Calculated properties

fourth intermediate in the aqueous cleavage of the Si-N bond of SiF3-N(SiH3)2 (a cluster model of silicon nitride) by water (helped by HF), 3 further explicit waters, etchant at 1 mol/L, associative path; at this point: adduct by ωB97M-V/SMD//B3LYP-D4 -> WBI of the Si–N bond to the leaving group 0.39, intrinsic atomic orbital (IAO) charge on the Si center 1.96 e, IAO atomic charge on the departing N atom -1.09 e, Si–O Wiberg index for the newly created bond 0.53
isolated Al atom on defective free-standing ML GaSe (one V_Se, upper face), adsorption site on approach from below by r²SCAN+rVV10 (remark: this method missed its lab check) -> height above the mid-plane of the sheet -4.32 angstrom
N dangling bond (backed by three Ga) with added H near the interface of SiO2 on the polar faces of GaN, distance from interface 2 1.0 Å, within GaN, (0001̄) N-face in contact with SiO₂ by DFT-r2SCAN (remark: one site in one model; a lower structure may be missing; not checked against measurements) -> detachment energy of hydrogen as a free atom, with the charge state staying at 0 4.85 eV, binding energy relative to an isolated H atom (positive if bound) with the Fermi level at the valence band maximum of GaN 4.85 eV, binding energy relative to an isolated H atom with the Fermi level at midgap of GaN (positive = bound) 4.83 eV, H binding energy E_b (free-atom reference, positive if bound, E_F at the GaN CBM) 3.65 eV
N vacancy close to the Si(111)/Si₃N₄ interface, 3.6 Å from interface 2 on the amorphous Si₃N₄ side, bonded to 3 Si atoms, E_F at the valence-band top of Si, relative to molecular N₂ by HISS (remark: one site in one model; the carrier is trapped on other atoms nearby; not converged with the cell's size; not checked against measurements) -> formation energy of the defect with charge q = +2 1.37 eV, formation energy of the defect with charge q = 0 2.99 eV
*Al(CH₃CH(CH₂)CH₃)3Cl + *RuCl₃ → *Al(CH₃CH(CH₂)CH₃)2Cl + *Ru(CH₃CH(CH₂)CH₃)Cl₃ over RuAl(100) (Al-terminated) by harmonic transition-state theory on RPBE//rev-vdW-DF2 (remark: a bond is so stretched that an adsorbate may be little more than its pieces; the barrier may be far too high, as the path may not begin at the reactant's lowest pose; only an estimate, as no saddle converged) -> log10 of the forward rate coefficient in s⁻¹ per surface site at 200 °C, for unit coverages of the reactants -3.4, log10 of the forward rate coefficient in s⁻¹ per surface site at 300 °C, for unit coverages of the reactants -0.8, log10 of the forward rate coefficient in s⁻¹ per surface site at 400 °C, for unit coverages of the reactants 1.1
a-InZnO (In:Zn = 1:5), Zn atom (with a share of the trapped electrons; neighbours O at 1.92 and 2.03 Å; H at 2.01 Å; nearest metal Zn at 2.44 Å; 2.01 Å from the defect) at an O vacancy holding one H (charge -1; as H on metal; the missing O was bonded to 4 Zn; nearest metals Zn at 1.8 Å, Zn at 1.9 Å, Zn at 2.1 Å, Zn at 2.7 Å and Zn at 3.1 Å) by LAK ΔSCF on r²SCAN geometries (remark: not checked against measurements; a learned potential made the glass; it may ionize in a larger cell; metals trap two of the electrons, and in HSE06 such forms are almost never as stable as charge +1; without the cell's charged background, about 0.2 eV higher per unit of positive charge) -> ΔBE(Zn 2p) relative to the Zn mean in the defect-free film 0.33 eV
gaseous Mo(cod)(CO)4, name: tetracarbonyl(1,5-cyclooctadiene)molybdenum by ωB97X-D3(BJ) -> zero-point energy 5.962 eV
polar o-Hf₀.₅Zr₀.₅O₂ with 6.25% of the cations replaced by Y and 1.56% of the O sites left vacant as compensation, (001) layer strained biaxially by -3%, random alloy modelled by a single Hf₁₅Zr₁₅Y₂O₆₃ SQS, no domain walls, long axis as 1 and polarization direction as 3, fluorite taken as the nonpolar reference by r²SCAN+rVV10 (remark: functionals disagree widely) -> e33 (clamped-ion) 0.66 C m⁻², internal-strain term of e33 -1.29 C m⁻²
gaseous Mo(PH3)⁻, sextet, anion of: (phosphine)molybdenum by r²SCAN-D4//ωB97X-D3(BJ) (remark: the ion is at best metastable) -> electronic energy of the octet relative to the sextet 0.19 eV
cubic zinc-blende Al₀.₈₃Sc₀.₁₇N with 8.33% of the cations substituted by Y, zero pressure, one Al₃₆Sc₈Y₄N₄₈ SQS by r²SCAN+rVV10 -> Bader charge of Al (average) 2.48 e, Bader charge of Sc (average) 1.86 e, Bader charge of Y (average) 1.95 e, Bader charge of N (average) -2.33 e
Ge–Ge bond cleavage by water in the Ge cluster model GeH₂F-GeH₃ in the aqueous phase, in neat water with 3 additional explicit waters, associative route by r²SCAN-D4/SMD//B3LYP-D4 (remark: this method missed its lab check; in ωB97M-V/SMD it lies below a neighboring minimum, so is no barrier from that side) -> Gibbs free energy of the first transition state (Ge-O bond formation and 2 H transfers) relative to the separated reactants at 25 °C 68.5 kJ/mol, Gibbs free energy change at 25 °C from the isolated reactants to the third transition state (transfer of hydrogen) 118.6 kJ/mol
*CH₃C(CH₂)NH₂ → *CH₃C(CH₂)NH + *H on NiSi₂(111) (Si-terminated) by RPBE//rev-vdW-DF2 (remark: not checked against measurements) -> energy change of the surface reaction, each species adsorbed on its own -0.25 eV